Relaxed structures from a DFT study of these cases:
- an O vacancy with Mg in place of Hf beside it near the interface of monoclinic HfO2(001) on amorphous SiO2
- an O vacancy near the interface of monoclinic HfO2(001) on amorphous SiO2

They can include metastable forms and reference structures, such as a clean host or a free molecule. Learned potentials proposed many of the starting structures, and made any amorphous part.

A periodic cell (Hf49MgO177Si39, charge -1, net moment 1 μB), relaxed in r2SCAN:
266
Lattice="11.4649 0 0 0.1224 11.5557 0 0 0 26.6217" pbc="T T T"
O 10.501 1.821 0.108
O 0.53 4.071 0.056
O 2.874 8.632 0.087
O 7.935 8.835 0.116
O 3.453 11.31 0.088
O 1.156 6.724 0.19
O 6.155 4.157 0.295
O 2.776 2.288 0.506
O 9.647 5.293 0.529
O 0.587 9.306 0.511
O 7.454 0.24 0.626
Hf 5.676 11.402 0.716
O 5.445 7.006 0.771
Hf 3.534 6.773 0.979
Hf 9.995 9.013 0.989
Hf 0.783 2.223 1.233
Hf 7.762 4.482 1.241
Hf 9.123 0.779 1.414
Hf 4.734 3.188 1.395
Hf 0.137 5.575 1.591
Hf 2.412 10.088 1.558
O 3.612 4.882 1.748
Hf 6.825 7.975 1.687
O 1.205 0.31 1.783
O 8.315 2.68 1.8
O 5.862 9.718 1.889
O 10.636 7.348 1.996
O 5.478 1.437 2.355
O 10.138 10.681 2.4
O 0.922 3.763 2.546
O 7.752 6.154 2.457
O 3.299 8.352 2.562
O 10.821 1.736 2.745
O 8.62 8.66 2.725
O 6.299 4.009 2.815
O 1.698 6.27 2.803
O 3.871 10.963 2.772
O 3.551 2.844 3.241
O 10.342 5.111 3.232
O 8.151 0.556 3.286
O 1.258 9.73 3.277
O 5.905 7.578 3.505
Hf 0.223 -0.001 3.676
Hf 7.146 2.289 3.696
Hf 2.621 4.609 3.711
Hf 9.507 6.968 3.72
Hf 4.852 9.35 3.76
Hf 3.969 1.044 4.047
Hf 1.781 7.925 4.14
Hf 8.675 10.299 4.116
Hf 10.872 3.34 4.17
Hf 6.329 5.676 4.177
O 1.945 0.76 4.435
O 6.663 10.043 4.449
O 8.861 3.033 4.495
O 4.331 5.386 4.46
O 11.237 7.556 4.56
O 5.864 1.304 5.018
O 1.322 3.622 5.105
O 8.232 5.927 5.105
O 3.661 8.239 5.147
O 10.57 10.542 5.055
O 11.163 1.464 5.346
O 6.605 3.765 5.379
O 2.071 6.066 5.404
O 8.962 8.387 5.371
O 4.383 10.717 5.351
O 3.603 2.014 5.932
O 10.498 4.379 5.949
O 1.38 8.946 5.935
O 8.298 11.291 5.928
O 5.969 6.576 6.049
Hf 1.605 1.708 6.343
Hf 8.483 4.034 6.349
Hf 6.288 10.996 6.311
Hf 3.937 6.34 6.377
Hf 10.865 8.624 6.363
Hf 9.936 0.405 6.746
Hf 5.32 2.729 6.747
Hf 0.773 5.043 6.794
Hf 7.714 7.346 6.778
Hf 3.13 9.633 6.754
O 8.975 2.23 7.13
O 4.36 4.52 7.132
O 6.725 9.137 7.076
O 2.158 11.408 7.072
O 11.329 6.848 7.23
O 6.258 1.064 7.612
O 1.668 3.352 7.709
O 8.573 5.651 7.747
O 4.028 7.928 7.746
O 10.907 10.261 7.668
O 0.104 1.267 7.949
O 7.015 3.637 7.979
O 2.435 5.909 8.034
O 9.365 8.182 8.029
O 4.757 10.527 7.954
O 8.823 0.076 8.52
O 2.057 9.297 8.537
O 4.311 2.434 8.595
O 11.141 4.688 8.602
O 6.675 7.045 8.663
Hf 7.865 1.856 8.896
Hf 5.713 8.834 8.901
Hf 3.323 4.203 8.991
Hf 1.25 11.163 8.998
Hf 10.221 6.484 9.056
Hf 9.447 9.845 9.344
Hf 4.447 0.552 9.447
Hf 0.18 2.852 9.386
Hf 7.093 5.207 9.409
Hf 2.45 7.52 9.429
O 7.464 9.502 9.715
O 5.083 4.97 9.835
O 9.609 2.428 9.868
O 0.497 7.072 9.922
O 6.531 0.856 10.237
O 11.302 10.149 10.212
O 2.006 3.271 10.303
O 8.946 5.364 10.369
O 4.374 7.867 10.363
O 0.499 1.044 10.53
O 7.286 3.318 10.51
O 5.272 10.209 10.473
O 2.9 11.155 10.473
O 2.837 5.664 10.65
O 9.664 7.908 10.758
O 4.238 1.608 11.143
O 2.024 8.759 11.137
O 9.012 10.965 11.127
O 11.221 3.879 11.255
Mg 2.233 1.431 11.545
O 6.709 6.19 11.506
Hf 7.1 10.478 11.546
Hf 9.189 3.628 11.552
Hf 4.702 5.964 11.623
Hf 3.773 9.525 11.645
Hf 11.537 8.216 11.732
Hf 6.073 2.197 11.755
Hf 10.839 11.548 11.807
Hf 1.521 4.603 12.027
O 5.006 3.937 12.422
Hf 8.373 7.075 12.397
O 7.481 8.822 12.457
O 1.413 6.848 12.621
O 11.049 9.829 12.706
O 9.657 1.581 12.817
O 7.154 0.613 12.869
O 2.51 2.98 12.853
O 3.951 7.816 12.899
O 7.62 3.014 12.996
O 5.071 10.69 12.953
O 0.865 0.558 13.114
O 9.298 4.954 13.065
O 10.44 7.079 13.226
O 3.336 5.459 13.274
Si 3.966 3.23 13.496
Si 8.235 1.64 13.6
O 4.837 1.759 13.608
Si 2.727 6.941 13.551
O 0.421 4.751 13.661
Si 10.54 5.561 13.932
Si 4.926 0.193 14.181
O 1.686 9.847 14.233
O 8.016 6.91 14.378
Si 0.818 11.264 14.458
O 3.882 3.618 15.03
O 10.744 10.99 14.968
O 3.723 11.455 15.011
O 2.367 7.426 15.061
O 8.143 1.611 15.228
O 6.057 0.17 15.334
O 10.342 5.347 15.538
Si 1.706 8.83 15.517
O 9.008 9.051 15.556
O 1.321 0.34 15.848
Si 8.21 7.64 15.78
O 0.163 8.714 15.979
Si 10.377 9.771 15.979
Si 6.828 1.322 16.17
Si 2.838 11.216 16.325
O 5.939 2.676 16.392
O 6.757 7.884 16.425
Si 4.588 3.586 16.459
O 2.605 9.626 16.622
O 4.826 5.14 16.829
O 8.986 6.86 17.006
Si 10.216 5.819 17.071
O 3.49 2.993 17.482
O 0.119 6.547 17.55
O 10.227 10.359 17.465
O 3.363 0.354 17.618
O 7.169 0.742 17.64
O 4.55 7.691 17.659
Si 6.052 8.312 17.792
Si 4.186 6.132 17.942
O 6.253 9.9 17.892
O 2.598 5.973 18.089
O 9.991 4.661 18.23
Si 3.052 1.748 18.391
O 1.479 1.78 18.729
Si 1.182 6.361 18.744
Si 7.004 11.084 18.695
Si 10.051 10.598 19.037
O 6.627 7.693 19.194
O 4.915 5.681 19.314
O 8.45 10.691 19.34
O 10.725 0.388 19.433
O 1.322 7.72 19.594
O 3.973 1.801 19.703
Si 10.69 4.388 19.699
O 0.641 5.179 19.711
Si 0.357 1.487 19.864
O 10.741 9.391 19.881
O 5.939 11.434 19.856
O 10.976 2.842 20.038
Si 6.112 6.441 20.079
O 7.355 5.456 20.331
O 1.807 10.135 20.431
Si 0.718 8.921 20.468
Si 4.807 0.826 20.679
O 9.781 4.904 20.938
O 1.156 1.001 21.21
O 3.662 0.012 21.527
O 5.826 1.732 21.53
O 5.468 6.845 21.521
Si 8.311 5.032 21.565
Si 2.183 11.241 21.573
O 5.218 4.211 21.999
O 0.544 8.48 22.023
O 7.747 3.605 22.156
Si 6.243 3.017 22.391
Si 5.025 5.712 22.593
O 8.273 6.206 22.704
O 1.715 10.596 23.007
O 3.53 5.839 23.123
Si 0.74 9.321 23.396
O 6.067 2.487 23.918
O 5.991 5.824 23.885
O 10.766 9.801 23.93
Si 7.379 6.609 24.017
O 10.128 0.686 24.328
O 7.092 8.169 24.27
O 11.235 2.968 24.42
O 1.696 4.672 24.36
O 8.274 10.402 24.498
O 3.537 1.421 24.587
Si 3.204 5.173 24.577
O 1.33 8.398 24.584
O 10.697 5.486 24.755
Si 9.804 10.75 24.802
Si 4.808 2.428 24.913
O 4.13 3.884 24.927
Si 0.322 4.346 25.071
Si 11.095 1.592 25.21
O 8.14 6.024 25.325
Si 7.263 9.418 25.312
O 1.13 1.039 25.653
O 3.44 6.214 25.727
O 5.933 10.207 25.725
Si 9.687 6.212 25.785
Si 2.761 1.078 25.977
O 10.136 7.725 25.995
Si 1.375 8.21 26.19
O 5.217 1.827 26.377
O 9.977 10.75 26.416

A periodic cell (Hf49MgO177Si39), relaxed in HSE06:
266
Lattice="11.4649 0 0 0.1224 11.5557 0 0 0 26.6217" pbc="T T T"
O 10.501 1.832 0.111
O 0.525 4.085 0.059
O 2.879 8.649 0.096
O 7.942 8.839 0.111
O 3.456 11.329 0.099
O 1.183 6.741 0.218
O 6.158 4.158 0.316
O 2.783 2.305 0.515
O 9.634 5.304 0.529
O 0.591 9.314 0.514
O 7.458 0.263 0.627
Hf 5.691 11.41 0.685
O 5.457 7.025 0.767
Hf 3.548 6.79 0.955
Hf 10.001 9.022 0.979
Hf 0.787 2.239 1.226
Hf 7.758 4.495 1.257
Hf 9.125 0.797 1.414
Hf 4.726 3.2 1.396
Hf 0.131 5.594 1.591
Hf 2.408 10.104 1.56
Hf 6.824 8.001 1.686
O 1.203 0.324 1.79
O 8.312 2.693 1.821
O 3.617 4.91 1.765
O 5.856 9.739 1.895
O 10.633 7.362 2.012
O 5.471 1.458 2.369
O 10.129 10.699 2.405
O 0.908 3.785 2.543
O 7.746 6.175 2.471
O 3.288 8.363 2.577
O 10.825 1.753 2.742
O 8.62 8.676 2.728
O 6.303 4.027 2.832
O 1.676 6.278 2.832
O 3.858 10.968 2.79
O 3.536 2.856 3.226
O 10.329 5.126 3.233
O 8.147 0.568 3.292
O 1.246 9.741 3.272
O 5.892 7.591 3.5
Hf 0.216 0.006 3.66
Hf 7.144 2.299 3.694
Hf 2.622 4.626 3.701
Hf 9.503 6.98 3.717
Hf 4.84 9.359 3.757
Hf 3.969 1.06 4.036
Hf 1.775 7.943 4.143
Hf 8.667 10.311 4.11
Hf 10.86 3.359 4.158
Hf 6.32 5.697 4.18
O 1.94 0.774 4.434
O 8.855 3.051 4.509
O 4.324 5.401 4.483
O 6.657 10.044 4.464
O 11.235 7.568 4.579
O 5.86 1.321 5.039
O 1.303 3.648 5.095
O 8.221 5.941 5.121
O 10.55 10.563 5.056
O 3.65 8.261 5.175
O 11.157 1.477 5.335
O 6.602 3.782 5.389
O 2.074 6.087 5.425
O 8.964 8.393 5.38
O 4.38 10.732 5.356
O 3.595 2.067 5.893
O 1.372 9.004 5.925
O 8.287 11.308 5.933
O 10.497 4.394 5.958
O 5.966 6.6 6.055
Hf 1.596 1.748 6.291
Hf 8.481 4.059 6.347
Hf 6.284 10.987 6.301
Hf 3.94 6.368 6.376
Hf 10.864 8.641 6.354
Hf 9.917 0.429 6.724
Hf 5.31 2.754 6.726
Hf 0.764 5.077 6.786
Hf 7.718 7.352 6.789
Hf 3.115 9.672 6.769
O 8.969 2.244 7.132
O 4.361 4.542 7.144
O 6.735 9.134 7.094
O 2.198 11.483 7.112
O 11.329 6.877 7.248
O 6.207 1.07 7.658
O 1.646 3.378 7.691
O 10.886 10.288 7.662
O 8.58 5.664 7.771
O 4.018 7.961 7.784
O 0.12 1.298 7.93
O 4.805 10.522 7.931
O 7.016 3.639 7.987
O 9.366 8.198 8.043
O 2.45 5.946 8.053
O 8.841 0.1 8.527
O 4.24 2.418 8.546
O 2.013 9.289 8.528
O 11.163 4.736 8.624
O 6.668 7.039 8.68
Hf 7.89 1.876 8.895
Hf 5.71 8.829 8.905
Hf 1.137 11.15 8.941
Hf 3.309 4.216 8.967
Hf 10.241 6.522 9.073
Hf 4.645 0.593 9.344
Hf 0.137 2.884 9.373
Hf 7.101 5.206 9.425
Hf 2.485 7.549 9.437
Hf 9.426 9.856 9.357
O 7.437 9.547 9.709
O 2.739 0.094 9.835
O 9.602 2.474 9.857
O 5.092 4.891 9.858
O 0.545 7.156 9.937
O 11.3 10.118 10.222
O 6.595 0.827 10.252
O 1.993 3.241 10.258
O 8.953 5.383 10.387
O 4.426 7.774 10.426
O 0.44 1.042 10.493
O 7.302 3.3 10.528
O 5.186 10.195 10.491
O 2.846 5.62 10.651
O 9.69 7.917 10.76
O 4.334 1.569 11.115
O 9.017 10.942 11.146
O 2.162 8.975 11.194
Mg 2.309 1.475 11.317
O 11.224 3.864 11.256
O 6.713 6.115 11.526
Hf 9.195 3.641 11.574
Hf 7.099 10.479 11.553
Hf 4.724 5.825 11.654
Hf 0.101 8.271 11.743
Hf 10.722 0.013 11.828
Hf 6.109 2.174 11.791
Hf 3.959 9.268 11.82
Hf 1.542 4.556 12.014
Hf 8.389 7.056 12.388
O 7.413 8.766 12.38
O 5.001 3.857 12.492
O 1.485 6.928 12.574
O 11.026 9.843 12.724
O 9.668 1.59 12.828
O 2.505 2.897 12.79
O 7.185 0.622 12.886
O 7.648 3.022 13.024
O 4.063 7.63 13.001
O 5.188 10.607 12.982
O 0.873 0.496 13.092
O 9.321 4.977 13.068
O 10.472 7.094 13.193
O 3.261 5.354 13.274
Si 3.929 3.103 13.51
O 4.792 1.645 13.612
Si 8.258 1.649 13.633
O 0.457 4.812 13.63
Si 2.722 6.847 13.592
Si 10.566 5.593 13.926
Si 4.975 0.104 14.217
O 1.685 9.774 14.24
O 8.06 6.941 14.364
Si 0.848 11.212 14.441
O 3.823 3.497 15.036
O 10.793 10.97 15.011
O 3.823 11.199 15.037
O 2.359 7.369 15.078
O 6.112 0.171 15.347
O 8.167 1.625 15.254
O 10.389 5.362 15.525
Si 1.679 8.77 15.532
O 9.004 9.07 15.581
O 1.421 0.329 15.771
Si 8.232 7.644 15.785
O 0.132 8.646 15.956
Si 10.392 9.75 16.004
Si 6.85 1.331 16.198
Si 2.866 11.133 16.322
O 5.941 2.675 16.379
O 6.775 7.865 16.419
Si 4.563 3.546 16.453
O 2.536 9.57 16.659
O 4.76 5.117 16.761
O 9.012 6.845 16.988
Si 10.246 5.81 17.068
O 3.505 2.95 17.505
O 10.28 10.318 17.495
O 3.385 0.311 17.59
O 0.142 6.533 17.561
O 4.57 7.666 17.636
O 7.164 0.743 17.665
Si 6.067 8.293 17.786
Si 4.193 6.11 17.914
O 6.271 9.881 17.891
O 2.613 5.972 18.117
O 10.016 4.644 18.212
Si 3.062 1.688 18.388
O 1.491 1.708 18.718
Si 7.015 11.063 18.705
Si 1.192 6.347 18.766
Si 10.067 10.574 19.059
O 4.97 5.628 19.243
O 6.64 7.669 19.18
O 8.464 10.669 19.329
O 10.726 0.368 19.454
O 1.316 7.7 19.621
O 3.978 1.731 19.698
Si 10.704 4.362 19.686
O 0.647 5.161 19.717
Si 0.372 1.456 19.864
O 10.744 9.376 19.918
O 5.96 11.394 19.877
O 11.007 2.82 20.014
Si 6.125 6.408 20.047
O 7.366 5.433 20.321
Si 0.721 8.902 20.494
O 1.816 10.107 20.452
Si 4.82 0.785 20.69
O 9.783 4.861 20.921
O 1.176 0.979 21.209
O 5.826 1.712 21.529
O 5.443 6.811 21.468
O 3.799 11.534 21.544
Si 8.319 5.008 21.552
Si 2.196 11.218 21.583
O 5.222 4.193 21.999
O 0.547 8.466 22.048
O 7.746 3.59 22.152
Si 6.246 2.999 22.383
Si 5.027 5.7 22.567
O 8.287 6.192 22.679
O 1.723 10.586 23.018
O 3.537 5.825 23.112
Si 0.748 9.318 23.408
O 5.998 5.85 23.849
O 6.064 2.475 23.913
O 10.78 9.806 23.948
Si 7.395 6.613 23.983
O 10.143 0.693 24.336
O 7.121 8.175 24.252
O 11.236 2.98 24.425
O 1.708 4.67 24.371
O 8.287 10.411 24.497
O 3.535 1.432 24.595
Si 3.216 5.173 24.568
O 1.335 8.4 24.599
O 10.712 5.497 24.764
Si 9.814 10.759 24.803
Si 4.81 2.432 24.908
O 4.143 3.89 24.934
Si 0.33 4.354 25.072
Si 11.099 1.607 25.215
O 8.151 6.031 25.295
Si 7.28 9.416 25.297
O 1.135 1.075 25.681
O 3.447 6.216 25.718
O 5.952 10.202 25.72
Si 9.686 6.214 25.779
Si 2.77 1.098 25.987
O 10.146 7.718 26.017
Si 1.382 8.219 26.198
O 5.211 1.833 26.378
O 9.976 10.759 26.419

A periodic cell (Hf49MgO177Si39, charge -1, net moment 1 μB), relaxed in HSE06:
266
Lattice="11.4649 0 0 0.1224 11.5557 0 0 0 26.6217" pbc="T T T"
O 10.505 1.823 0.114
O 0.526 4.078 0.062
O 2.877 8.641 0.098
O 7.942 8.83 0.111
O 3.46 11.323 0.096
O 1.175 6.733 0.212
O 6.17 4.154 0.316
O 2.783 2.299 0.515
O 9.635 5.298 0.523
O 0.589 9.307 0.518
O 7.46 0.256 0.625
Hf 5.692 11.406 0.703
O 5.448 7.024 0.77
Hf 3.541 6.783 0.975
Hf 10 9.014 0.988
Hf 0.788 2.23 1.236
Hf 7.766 4.484 1.266
Hf 9.125 0.788 1.422
Hf 4.738 3.195 1.407
Hf 0.132 5.585 1.598
Hf 2.412 10.098 1.565
Hf 6.823 7.987 1.692
O 1.204 0.316 1.783
O 8.32 2.683 1.821
O 3.625 4.899 1.763
O 5.866 9.732 1.897
O 10.631 7.351 2.008
O 5.477 1.444 2.365
O 10.132 10.688 2.402
O 0.914 3.775 2.548
O 7.747 6.166 2.47
O 3.292 8.358 2.572
O 10.827 1.742 2.743
O 8.621 8.666 2.727
O 6.308 4.013 2.833
O 1.691 6.27 2.815
O 3.867 10.962 2.783
O 3.552 2.853 3.232
O 10.331 5.116 3.23
O 8.148 0.556 3.291
O 1.253 9.737 3.27
O 5.894 7.582 3.499
Hf 0.22 0.001 3.667
Hf 7.152 2.291 3.707
Hf 2.626 4.618 3.71
Hf 9.502 6.971 3.726
Hf 4.845 9.352 3.763
Hf 3.975 1.052 4.046
Hf 1.777 7.933 4.146
Hf 8.669 10.3 4.12
Hf 10.865 3.351 4.17
Hf 6.322 5.688 4.193
O 1.944 0.78 4.416
O 8.861 3.039 4.509
O 4.328 5.392 4.479
O 6.661 10.028 4.469
O 11.236 7.558 4.569
O 5.868 1.317 5.037
O 10.554 10.558 5.05
O 1.313 3.64 5.098
O 8.227 5.935 5.12
O 3.651 8.257 5.162
O 11.162 1.469 5.334
O 6.613 3.777 5.389
O 2.076 6.079 5.411
O 8.969 8.388 5.378
O 4.388 10.729 5.351
O 3.602 2.047 5.901
O 1.371 8.982 5.912
O 8.29 11.299 5.93
O 10.503 4.383 5.956
O 5.966 6.593 6.053
Hf 1.599 1.736 6.299
Hf 6.288 10.967 6.318
Hf 8.488 4.051 6.359
Hf 3.935 6.36 6.387
Hf 10.866 8.625 6.362
Hf 9.919 0.416 6.732
Hf 5.319 2.749 6.738
Hf 0.777 5.062 6.804
Hf 7.714 7.35 6.806
Hf 3.114 9.662 6.766
O 8.976 2.234 7.131
O 4.37 4.534 7.135
O 6.741 9.128 7.109
O 2.167 11.459 7.064
O 11.326 6.856 7.237
O 6.215 1.054 7.658
O 1.659 3.352 7.698
O 10.88 10.273 7.652
O 8.578 5.65 7.768
O 4.016 7.96 7.76
O 0.118 1.284 7.935
O 4.807 10.507 7.931
O 7.024 3.626 7.99
O 2.454 5.922 8.036
O 9.368 8.184 8.042
O 8.836 0.082 8.523
O 4.275 2.431 8.549
O 2.001 9.284 8.493
O 11.164 4.705 8.616
O 6.678 7.037 8.674
Hf 7.906 1.868 8.909
Hf 5.682 8.81 8.944
Hf 1.133 11.135 8.931
Hf 3.32 4.214 8.982
Hf 10.245 6.502 9.078
Hf 4.669 0.594 9.34
Hf 0.171 2.864 9.395
Hf 7.104 5.205 9.438
Hf 9.408 9.838 9.374
Hf 2.489 7.566 9.461
O 2.75 0.129 9.725
O 7.419 9.521 9.743
O 5.098 4.911 9.85
O 9.624 2.447 9.866
O 0.531 7.106 9.926
O 11.286 10.114 10.209
O 6.624 0.832 10.257
O 2.019 3.222 10.272
O 8.966 5.372 10.389
O 4.416 7.742 10.366
O 0.468 1.015 10.511
O 7.325 3.303 10.527
O 5.178 10.224 10.515
O 2.837 5.612 10.643
O 9.692 7.908 10.748
O 4.357 1.562 11.107
O 2.117 8.868 11.112
O 9.013 10.943 11.15
O 11.242 3.861 11.254
Mg 2.354 1.361 11.382
O 6.723 6.146 11.506
Hf 9.214 3.625 11.579
Hf 4.71 5.933 11.616
Hf 7.096 10.467 11.591
Hf 0.122 8.263 11.717
Hf 10.72 0.007 11.831
Hf 6.117 2.19 11.788
Hf 3.875 9.491 11.882
Hf 1.565 4.545 12.018
Hf 8.408 7.048 12.393
O 7.524 8.787 12.433
O 5.012 3.88 12.46
O 1.454 6.902 12.588
O 11.045 9.836 12.715
O 9.658 1.618 12.814
O 2.531 2.9 12.806
O 7.199 0.64 12.895
O 7.641 3.046 13.034
O 3.994 7.743 12.985
O 5.301 10.597 13.045
O 9.345 4.955 13.072
O 0.76 0.56 13.17
O 10.469 7.083 13.206
O 3.301 5.41 13.253
Si 3.965 3.134 13.494
O 4.822 1.669 13.615
Si 8.258 1.674 13.634
O 0.474 4.785 13.641
Si 2.72 6.892 13.574
Si 10.588 5.579 13.922
Si 4.989 0.13 14.226
O 1.65 9.791 14.268
O 8.032 6.887 14.373
Si 0.799 11.218 14.476
O 3.877 3.545 15.022
O 3.817 11.239 15.032
O 2.342 7.373 15.079
O 10.751 10.941 15.052
O 8.174 1.649 15.262
O 6.099 0.21 15.387
O 10.404 5.35 15.526
Si 1.675 8.774 15.542
O 9.003 9.004 15.6
O 1.391 0.316 15.81
Si 8.21 7.59 15.787
O 0.14 8.638 16.008
Si 10.374 9.709 16.03
Si 6.863 1.362 16.213
Si 2.861 11.137 16.314
O 5.964 2.711 16.418
O 6.76 7.844 16.433
Si 4.579 3.571 16.453
O 2.559 9.569 16.657
O 4.763 5.137 16.793
O 8.97 6.778 16.999
Si 10.231 5.778 17.066
O 3.501 2.954 17.48
O 10.229 10.272 17.523
O 3.375 0.313 17.593
O 0.106 6.524 17.583
O 7.186 0.761 17.68
O 4.56 7.688 17.665
Si 6.066 8.299 17.795
Si 4.177 6.131 17.93
O 6.299 9.885 17.892
O 2.595 5.987 18.119
O 10.018 4.602 18.209
Si 3.058 1.699 18.371
O 1.488 1.733 18.717
Si 7.02 11.079 18.707
Si 1.171 6.342 18.771
Si 10.053 10.572 19.078
O 6.632 7.679 19.196
O 4.936 5.654 19.275
O 10.736 0.364 19.434
O 8.456 10.694 19.372
O 1.289 7.694 19.63
O 3.969 1.749 19.689
Si 10.698 4.347 19.688
O 0.641 5.148 19.723
Si 0.373 1.454 19.858
O 5.944 11.404 19.864
O 10.999 2.81 20.037
O 10.729 9.386 19.957
Si 6.111 6.42 20.061
O 7.347 5.433 20.32
Si 0.711 8.899 20.507
O 1.814 10.096 20.455
Si 4.809 0.797 20.676
O 9.769 4.86 20.911
O 1.172 0.97 21.203
O 5.816 1.722 21.52
Si 8.307 5.009 21.546
O 5.447 6.822 21.491
O 3.793 11.54 21.533
Si 2.194 11.213 21.579
O 5.215 4.199 22.005
O 7.738 3.591 22.149
O 0.552 8.457 22.06
Si 6.237 3.002 22.384
Si 5.024 5.704 22.582
O 8.279 6.195 22.671
O 1.725 10.584 23.017
O 3.535 5.832 23.125
Si 0.75 9.317 23.415
O 6.06 2.47 23.909
O 6.001 5.845 23.859
O 10.78 9.808 23.944
Si 7.396 6.615 23.984
O 10.141 0.689 24.339
O 7.117 8.175 24.251
O 11.236 2.974 24.429
O 1.711 4.658 24.373
O 8.287 10.404 24.498
O 3.536 1.431 24.597
Si 3.215 5.17 24.579
O 1.336 8.401 24.605
O 10.717 5.492 24.762
Si 9.813 10.755 24.807
Si 4.811 2.43 24.914
O 4.149 3.889 24.931
Si 0.332 4.347 25.078
Si 11.101 1.599 25.22
O 8.16 6.031 25.286
Si 7.278 9.414 25.305
O 1.138 1.063 25.672
O 3.441 6.21 25.73
O 5.951 10.201 25.724
Si 9.692 6.212 25.778
Si 2.771 1.092 25.99
O 10.148 7.717 26.01
Si 1.379 8.213 26.205
O 5.215 1.832 26.38
O 9.978 10.75 26.42
